DFT results

According to r2SCAN meta-GGA, Al on the Ge site (AlGe) in Ba5Ge2Bi (Fmmm) (1-in-8 replacement) has an energy of substitution of 1.33 eV.